Crystal  Space group  Case  Method  Result
ordered Hf₀.₅Ti₀.₅WO₄  Pmmm  -  DFT-PBE  ΔE_f -2.41 eV/atom
NbSnS2  P63/mmc  In substituting for Sn, 1 in 8  DFT-PBEsol  electronic DOS in a window of about ±0.4 eV centered on the Fermi energy 0.360 states/eV per atom